* SrAgPb2Cl8 in P2/m: r2SCAN+rVV10 atomic volume 30 A^3/atom